[DFT-PBEsol] rutile iridium(IV) oxide, H_O center, on 1 of 16 sublattice sites (remark: doubtful: it includes the strain energy of another functional's geometry): substitution energy = 2.86 eV
[SevenNet-l3i5 (machine-learned potential)] wurtzite AlAs (P63mc), Zn substituting for Al, 1 in 18: substitution energy = 0.61 eV
[MACE-MPA-0 (machine-learned potential)] SnZnLi2Se4 (I-4), Fe_Zn center, on 1 of 4 sublattice sites: substitution energy = 1.39 eV
[SevenNet-0+D3(BJ) (machine-learned potential)] In4TeSe2S (P3m1), Zn substituting for In (site 1 of 4), 1 in 16: substitution energy = 0.33 eV
[DFT-PBE] antifluorite diiridium phosphide, Sb_P center, on 1 of 8 sublattice sites: substitution energy = 2.35 eV
[PBE+D3(BJ)] gray selenium (Se), Cl_Se center, on 1 of 27 sublattice sites (remark: doubtful): substitution energy = 0.26 eV
[DFT-PBE] villiaumite (sodium fluoride), S_F center, on 1 of 16 sublattice sites (remark: doubtful: it includes the strain energy of another functional's geometry): substitution energy = 6.29 eV
[PET-OMat-S+D3(BJ) (machine-learned potential)] GaIn3TeSe3 (P3m1), I_Se center (site 1 of 3), on 1 of 12 sublattice sites: substitution energy = 0.31 eV
[rVV10] Y2Ge2Te5 (P-3m1), Sn_Ge center, on 1 of 8 sublattice sites: substitution energy = -0.36 eV
[MACE-MPA-0 (machine-learned potential)] LaYAl2O6 (R32), Ba substituting for Y, 1 in 4: substitution energy = 3.35 eV
[DFT-PBEsol] stannite Cu2CdSnSe4 (I-42m), In substituting for Sn, 1 in 4: substitution energy = -0.27 eV
[DFT-PBE] Ge2Si (P-1), Sb_Ge center (site 3 of 4), on 1 of 16 sublattice sites (remark: doubtful): substitution energy = 0.71 eV
[DFT-r2SCAN] ordered Mg0.8Zn0.2O (R-3m), Ag_Zn center, on 1 of 4 sublattice sites: substitution energy = 4.08 eV
[MACE-MPA-0 (machine-learned potential)] Co3Fe (P4/mmm), Ni_Co center (next to 12 Co), on 1 of 24 sublattice sites (remark: doubtful: it relaxed to a cell whose proportions differ from the given one's by over 8%): substitution energy = -0.05 eV
[DFT-r2SCAN] L11 silver antimony ditelluride, Mg_Ag center, on 1 of 7 sublattice sites: substitution energy = -1.30 eV
[PBE+rVV10L] Mn3Na2O7 (P-1), N_O center (site 5 of 7), on 1 of 14 sublattice sites (remark: doubtful: it includes the strain energy of another functional's geometry): substitution energy = 3.75 eV
[PET-OMAD-S (machine-learned potential)] AlB4Sb5 (Cm), P_Sb center (site 2 of 5), on 1 of 15 sublattice sites: substitution energy = -0.81 eV
[DFT (LDA)] ScGe2SbTe5 (P3m1), Pb_Sb center, on 1 of 4 sublattice sites (remark: doubtful: it includes the strain energy of another functional's geometry): substitution energy = -0.34 eV
[optB88-vdW] ordered In1.5Al0.5O3 (R3), Cd_In center (site 3 of 3), on 1 of 12 sublattice sites (remark: doubtful: it includes the strain energy of another functional's geometry): substitution energy = 2.56 eV
[optB88-vdW] Zr2PbMgS6 (Pm), Ta_Zr center, on 1 of 6 sublattice sites (remark: doubtful: it includes the strain energy of another functional's geometry): substitution energy = 2.22 eV
[DFT-r2SCAN] beta-Li3PO4 (Pmn21), F substituting for O (site 2 of 3), 1 in 16: substitution energy = 1.91 eV
[MACE-MPA-0 (machine-learned potential)] TiMo3N4 (P-6m2), Sb substituting for Mo (site 2 of 2), 1 in 12: substitution energy = 4.68 eV
[PET-MAD-S 1.6+D3(BJ) (machine-learned potential)] Zn6S5Se (P3m1), P_S center (site 3 of 5), on 1 of 20 sublattice sites: substitution energy = 2.26 eV
[PET-OMat-S (machine-learned potential)] Pd8PI (P-4), As_P center, on 1 of 4 sublattice sites: substitution energy = 0.79 eV
[rev-vdW-DF2] MoNb2TiSi8 (C222), In_Si center (next to 1 Mo, 3 Nb, 9 Si and 1 Ti), on 1 of 16 sublattice sites (remark: doubtful: it includes the strain energy of another functional's geometry): substitution energy = 1.57 eV
[DFT-r2SCAN] Be3Te2S (Cc), B_Be center (site 3 of 3), on 1 of 18 sublattice sites: substitution energy = 3.62 eV
[DFT (LDA)] GaInO3 II, Si_In center, on 1 of 6 sublattice sites: substitution energy = -1.15 eV
[DFT-PBEsol] ordered Ge0.375Si0.625 (Pm), As_Si center (site 1 of 5), on 1 of 20 sublattice sites: substitution energy = 0.52 eV
[MACE-MPA-0 (machine-learned potential)] Mo3NbS7Se (P3m1), P_S center (site 6 of 7), on 1 of 21 sublattice sites (remark: doubtful: it includes the strain energy of another functional's geometry): substitution energy = 1.72 eV
[PET-OMat-S (machine-learned potential)] cubic Laves phase Ni2Sc, Ca_Sc center, on 1 of 8 sublattice sites: substitution energy = 1.18 eV
[DFT-PBE] AlGaAsSb (Pmm2), Sn_Sb center, biaxial ε_∥ = -3% on (001) ≡ {001}_tet, doping level 1/8 (remark: doubtful): substitution energy = 0.94 eV
[PET-MAD-S 1.6 (machine-learned potential)] NiCo3GeSi3 (R3), Cu_Ge center, on 1 of 4 sublattice sites: substitution energy = -0.11 eV